Computed values

r²SCAN run on MgAu2F8 [P2_1/c] finished: band gap Eg neglecting spin-orbit coupling (r2SCAN) = 2.57 eV
r²SCAN run on Ba2MnN3 [Cmce] finished: TN = 57 K, T_MFA = 194 K, Curie–Weiss temperature = -229 K, bandwidth of spin-wave excitations = 53 meV, maximum magnon propagation speed = 23 km s⁻¹, slowest magnon speed = 7.8 km s⁻¹
r2SCAN+rVV10 run on Cr3RhTe8 [R-3m] finished: D(EF) = 0.44 per eV per atom
r²SCAN run on Sc2FeGeSi [C2/m] finished: mean Bader basin volume V_Bader of Sc = 11.8 Å3, mean Bader basin volume V_Bader of Fe = 15.7 Å3, mean Bader basin volume V_Bader of Ge = 20.5 Å3, mean Bader basin volume V_Bader of Si = 25.7 Å3
r²SCAN run on Ta2NiAs [P21/m] finished: calculated band gap including spin-orbit coupling = 0.00 eV
r²SCAN run on La4As3O4 [Amm2] (remark: metallic, and in good metals electrons carry most of the heat) finished: bulk-to-shear modulus ratio = 1.91, speed of longitudinal sound waves = 4.56 km s⁻¹, shear wave velocity = 2.53 km s⁻¹, Debye-averaged speed of sound = 2.82 km s⁻¹, θD = 302 K, amorphous limit of the lattice thermal conductivity = 0.69 W/(m K)
r²SCAN run on Na2SO4 [Cmcm] finished: me*[010] = 0.53 m_e, effective electron mass in the c direction = 0.53 m_e, effective electron mass in the a direction = 0.54 m_e
r2SCAN+rVV10 run on C8H2CdCl2O4 [P21/c] finished: hole DOS mass mdh = 4.7 m_e, Nv at 300 K = 2.6e+20 per cm³, ΔE(VB1–VB2) = 0.00 eV
r2SCAN+rVV10 run on C11H11IN2O2 [P-1] finished: V/N = 10.2 Å³ per atom
r²SCAN run on Hf2TiRh3 [P-3m1] finished: average net Bader charge per Hf atom = 1.62 e, average net Bader charge per Ti atom = 1.43 e, average net Bader charge per Rh atom = -1.56 e
r²SCAN run on Sr2Au3ZnAl4 [P-4m2] finished: shortest Au–Al distance = 2.59 Å, shortest Zn–Al distance = 2.61 Å, shortest Sr–Al distance = 3.38 Å
r²SCAN run on Ba2Ca3InAl5 [P-6m2] finished: per-atom electron population of the occupied Ba(5p) states = 6.0, occupied Ba 5p band center relative to the Fermi level = -13.95 eV, per-atom electron population of the occupied In(5s) states = 1.6, occupied In 5s band center relative to the Fermi level = -4.87 eV, per-atom electron population of the occupied In(5p) states = 3.4, occupied In 5p band center relative to the Fermi level = -0.67 eV